## In2C3 in C2/m
r2SCAN results
theoretical bandgap energy: 0.00 eV